Simulation summary

HSE06 on r2SCAN+rVV10 geometries predicts that a free-standing (100) film of 5 cation layers cut from non-polar orthorhombic (Pbcn) Hf0.5Zr0.5O2 (indexed on a 4.9 × 5.7 × 5.2 Å cell, Hf and Zr in alternate planes, bare) (remark: not checked against measurements; it may have no barrier to the lower form; only metastable) has a specific surface energy (mean of both faces) of 1.9 J m-2, an E − E(bulk monoclinic P21/c) of 780.4 meV per cation and an absolute difference in E$_{vac}$ between the top and bottom surfaces of 0.00 eV.
HSE06 on r2SCAN geometries predicts that InGaZnO4 (R3m) with Ti on 25% of the Zn sites (3.1×10²¹ cm⁻³) (crystal with Ga and Zn in separate layers, periodic array of neutral dopants, at the undoped r2SCAN lattice, site symmetry m, no spin-orbit coupling) (remark: not checked against measurements; another form is close in energy, and other methods may prefer it; the valence band edge is ill-defined) has a shift on doping of the fourth-lowest level into which the valence band edge splits (majority spin) of -0.339 eV, a spectral weight of the fourth-lowest level into which the valence band edge splits (majority spin) of 25 %, a shift on doping of the fifth-lowest level into which the valence band edge splits (majority spin) of 6.610 eV and a spectral weight of the fifth-lowest level into which the valence band edge splits (majority spin) of 14 %.
TASK on r2SCAN geometries gives Zn$_{2}$SnO$_{4}$ (P$_{4122}$) containing 7.7×10²⁰ cm⁻³ substitutional Mo on Sn sites (6.25% site fraction) (periodic neutral impurities, r2SCAN lattice of the undoped host, spin-orbit coupling neglected) (remark: not checked against measurements) a theoretical mean energy of the lowest majority-spin impurity band in the gap above the valence band edge of 1.91 eV, a theoretical bottom of the lowest in-gap impurity band (majority spin) above the VBM of 1.82 eV, a theoretical E$_{IB}$,top − E$_{VBM}$ for the lowest majority-spin in-gap impurity band of 1.99 eV, a lowest in-gap impurity-band filling (majority spin) of 100 %, a Mo site-projected fraction of the lowest majority-channel impurity band in the gap of 73 % and a percentage of the lowest majority-spin in-gap impurity band on the neighbors of Mo of 17 %.
B3LYP-D4/C-PCM gives the aqueous cleavage of the Hf-O bond of Hf(OH)3-OHf(OH)3 (a cluster model of HfO2) by HF2⁻ with NH4⁺ (3 further explicit waters, etchant at 1 mol/L, its parts already together, a path on which the metal first binds the new group) (remark: this method missed its lab check; the metal has fewer neighbors than in many solids, so may react far more easily than its film; the metal may hold too few waters; ωB97M-V's barriers on metals are below measured ones; forms with a further bridge, which can be much lower, were left out) an increase in Gibbs energy at 25 °C across the pair of points setting the barrier in ωB97M-V of 54.9 kJ/mol.
RPBE//rev-vdW-DF2 predicts that the step CH$_{3}$OH* → CH$_{3}$O* + H* on p-cymene-precovered Ru(0001) (0.6 p-cymene/nm²) (1.59 nm² cell, cymene: p-cymene) (remark: any barrier to entering the layer is left out) has a transition-state energy referenced to the vapour-phase reactant of 0.76 eV.
HISS predicts that a nearest-neighbor $\mathrm{v_{In}}$–$\mathrm{Zn_{In}}$ pair in bixbyite In$_{2}$O$_{3}$ (#206) (In sites with 6 O ligands, mean bond length 2.18 Å, and 6 O ligands, mean bond length 2.19 Å, net spin moment 0 μB when the charge is -2 and 1 μB when it is -3, metastable geometry at charge -2) (remark: one charge is never the lowest (negative U); a lower electronic state was found; the pair isn't bound at some charges; from an extrapolated curve; such values missed their lab check) has a relaxation energy in charge state -3, from the equilibrium geometry of charge state -2 of 4.78 eV.
DD-RSH-CAM predicts that $\mathrm{Y_{Si}}$ in Si$_{2}$CN$_{4}$ (#41) has a shortest Y–N separation, defect charge +3 of 2.27 Å, an Y off-site displacement, q = +3 of 2.04 Å, a shortest Y–N separation, defect charge +2 of 2.27 Å, an Y off-site displacement, q = +2 of 1.95 Å, a shortest Y–N separation, defect charge 0 of 2.17 Å and an Y off-site displacement, q = 0 of 0.87 Å.
r2SCAN predicts that a Zn atom (bonded to 4 O; 2.44 Å from the defect) at interstitial H (charge -1; as a hydroxyl; nearest metals Ga at 2.4 Å, Zn at 2.4 Å, Zn at 2.5 Å, Zn at 2.6 Å and Zn at 2.7 Å) in gallium zinc oxide (amorphous, 1 Ga per 2 Zn) (remark: not checked against measurements; a learned potential made the glass; metals trap two of the electrons, and in HSE06 such forms are almost never as stable as charge +1; without the cell's charged background, about 0.2 eV higher per unit of positive charge; with the core hole its sign may differ) has an initial-state ΔBE(Zn 1s) vs. the Zn mean in the defect-free film of 0.23 eV and a defect-induced initial-state shift in the Zn 1s binding energy of the same atom of 0.79 eV.
r2SCAN molecular dynamics gives one impact of a neutral 75 eV Ar atom on Si(100)-(2×1), with one Br on each dimer atom (incident along the normal, aimed at a point 0.1 Å from the highest atom, which is Br, on a line that passes 0.10 Å from Br 2.1 Å above the top and 0.70 Å from Si at the top, slab at 0 K, depths below the host's highest atom, negative above it) (remark: the slab is thin for this impact; one trajectory, not a mean) a projectile depth after 0.7 fs of -5.97 Å, a projectile depth after 4.1 fs of -5.32 Å, a projectile depth after 7.5 fs of -4.67 Å, a projectile depth after 11 fs of -4.02 Å, a projectile depth after 14.8 fs of -3.39 Å and a projectile depth after 16.6 fs of -3.21 Å.
r2SCAN+rVV10 + transition-state theory with a kT/h prefactor gives a regular Hf-O bond near the Hf$_{0.5}$Zr$_{0.5}$O$_{2}$(100) (orthorhombic)/Al$_{2}$O$_{3}$ (amorphous) interface (0.0 Å into the amorphous Al2O3 from interface 1, total charge 0, reaction: among the atoms of Hf-O + H2O, a step that breaks Al-O, Al-O, Al-O and O-H and forms Zr-O, Hf-O, Al-O, Al-O, Al-O and O-H) (remark: one path at one site in one model; a more direct path may be much lower; not checked against measurements) a log10 of the forward rate constant (s⁻¹) from the ZPE-corrected barrier at 125 °C of -1.7, a log10 of the forward rate constant (s⁻¹) from the ZPE-corrected barrier at 400 °C of 4.5, a log10 k$_{r}$ (s⁻¹, ZPE-corrected, T = 125 °C) of -0.7 and a log10 k$_{r}$ (s⁻¹, ZPE-corrected, T = 400 °C) of 5.1.
HSE06 gives a nearest-neighbor $\mathrm{Sc_{Hf}}$–$\mathrm{C_{O}}$ pair in m-HfO$_{2}$ (charge +2, spin 1/2, on the O site with 3 Hf at a mean 2.08 Å, about C1 symmetry, nucleus: O with 1 C at 1.37 Å, 1 Hf at 2.17 Å and 1 Sc at 2.24 Å, 1.37 Å from the atom with the most spin) a spin-up minus spin-down p occupation in the atom's PAW sphere of 0.092 electrons.
PBEsol + Landauer transport predicts that Cu at the Σ11(113)[1$\bar{1}$0] STGB in bcc Mo (Mo-site substitution, solute areal density 1.01 nm⁻²) (remark: the same calculation in r2SCAN missed its lab check on pure metals' clean boundaries; may not be converged) has a solute-induced increase in specific grain boundary resistance of 0.036 fΩ m², a specific resistance of 0.853 fΩ m², an average electron reflection coefficient of 51.8 % and a ballistic Landauer conductance per unit area of 0.6075 ×10¹⁵ S/m².